DFT results

rock-salt calcium oxide (Fm-3m, #225)
functional: PBEsol, with HSE06's band energies
acoustic phonons' share of the electrons' resistance, to the nearest 5%: 0.00 %
momentum relaxation time of electrons: 29 fs
electron mobility from full matrix elements, along the best axis: 92 cm²/(V s)
size of the Seebeck coefficient with 10¹⁸ electrons per cm³, by that model: 480 μV/K
electrons' density-of-states mass on HSE06's bands: 1.27 mₑ
weighted electron mobility, the mobility times the density-of-states mass to the power 3/2: 130 cm²/(V s)